Calculated properties

hexafluoroacetylacetone (enol) adsorbed on fluorinated monoclinic ZrO2(-111), with 18.0 F per nm², undissociated, 0.75 molecules/nm² by r2SCAN+rVV10 (remark: the surface is metastable, as it has a lower form; a bond of the surface opens) => net Bader charge on the adsorbate 0.06 e, vacuum level shift on adsorption -0.91 eV
β-Si3N4(0001) with 6.0 NH2 and 6.0 NH per nm², reaction N-H* + Si(OMe)4 → N-Si(OMe)3* + MeOH (first ligand exchange), 1.50 nm² cell by r2SCAN+rVV10 => highest occupied level of the slab (after the step, with any gaseous product gone, relative to vacuum) -4.34 eV, lowest unoccupied level of the slab (after the step, with any gaseous product gone, relative to vacuum) -0.57 eV, change in the cell's outward dipole (after the step, with any gaseous product gone, from the surface before the step) -0.08 e Å
ferroelectric Pca2_1 Hf0.5Zr0.5O2(001) film sandwiched between Ir(111) electrodes under short-circuit conditions, ferroelectric: ordered alloy, 8 cation layers, single domain, electrodes: FCC Ir strained to the ferroelectric, interfaces: abrupt, polarization reference: cubic fluorite by PBEsol on r2SCAN+rVV10 geometries (remark: not checked against measurements; the electrode is strained by up to 6.7%) => out-of-plane electric field in the film (negative if it opposes the polarization) 2.5 MV/cm
non-crystalline In2O3, O atom (bonded to 4 In; 3.36 Å from the defect) at interstitial H (charge -1; as H on metal; nearest metals In at 2.0 Å, In at 2.1 Å, In at 2.4 Å, In at 2.8 Å and In at 3.3 Å) by LAK on r2SCAN geometries (remark: such values missed their lab check; a learned potential made the glass; usually not the lowest form at this charge; the sign means little, as η is near 1) => quadrupole coupling C_Q of ¹⁷O -1.27 MHz